DFT results

compound; space group; case; experiment; method; remark; result
SnPtS2TeSe; -; sheet; -; LAK; doubtful: it includes the strain energy of another functional's geometry; alloy formation energy referenced to the corresponding SnPtS₂Se₂ and SnPtS₂Te₂ sheets -4.808 meV atom⁻¹
WSSe; R3m; sheet, 2L; -; PBE+D3(BJ); doubtful; E_vac − E_CBM 4.52 eV
B2 MnPd; Pm3̄m; (110) surface, 17.4 Å thin film; -; LDA; "not the ground state; doubtful: it includes the strain energy of another functional's geometry"; specific surface energy 1.73 J m⁻²
BiNbTe₄; Pmn2₁; -; -; GGA-PBEsol; -; D(E) averaged from about 0.4 eV below to about 0.4 eV above EF 0.470 states/eV per atom
L12 NbRu3; Pm-3m; (111) surface, 6.7 Å film; bulk NbRu3 (phase not stated): band gap = 0 eV (a metal, no gap); GGA-PBEsol; -; calculated E_gap 0.00 eV
orthorhombic CsPbBr3; Pnma; (010) surface, 4.7 Å film; -; GGA-PBE; -; "mean nearest-neighbor separation 2.964 Å; geometric slab thickness excluding atomic radii 5.174 Å; minimum interatomic distance 2.765 Å"
CuO; P42/mmc; (101) surface, 5.0 Å film; CuO (tenorite, C2/c): work function = 5.3 eV; r²SCAN; -; work function Φ 5.66 eV
ScSi₂NbO₈; I4̄m2; Ga_{Si} (site 2 of 2), substitution level 1/6; -; r²SCAN; doubtful: the moment doesn't fit the electron count, so bands are partly filled on this k-mesh; "total spin moment ms of the cell 0.778 μB; maximum site-projected spin moment 0.059 μB"
CsAs₄F₁₃; I4̄; neutral V_{F} (site 2 of 4), vs. pure elements, 36 atoms/cell; -; GGA-PBEsol; -; E_form 4.29 eV
Hg₂SSe; P3m1; neutral Se_{S}, 36-atom host supercell; -; WC; -; "calculated maximum bandgap in the neighbourhood of the Fermi energy 0.223 eV; calculated HOMO-LUMO gap 0.000 eV"
HfTa₂Si₆; C222; -; -; GGA-PBEsol; -; E_form -0.59 eV per atom
GeSiO₄; P4̄2₁m; (100) surface, 8.6 Å thin film; -; GGA-PBEsol; -; "mean nearest-neighbor separation 1.777 Å; geometric slab thickness excluding atomic radii 8.417 Å; minimum interatomic distance 1.710 Å"